bare m-ZrO2(001) + 5.6 HBr(ads)/nm² in a rearranged geometry, surface area of 1.07 nm² per cell / r²SCAN+rVV10 (remark: a rebuilt layer, which a real surface needn't reach; from a provisional projection) / mean ICOHP of the intact back bonds to O before the modification (surface Zr bonded to 1 Br of the added atoms) -4.74 eV / mean ICOHP of the intact back bonds to O after the modification (surface Zr bonded to 1 Br of the added atoms) -4.33 eV